First-principles data

Compound; Space group; Functional; Result; measured
Na3As-type Na₃Sb; -; HSE06; calculated smallest direct gap 1.027 eV; band gap = 1.1 eV (hexagonal, Na3As type, n-type)
In₄P₃N; P4̄3m; LDA; volume 22.2 Å³/atom; -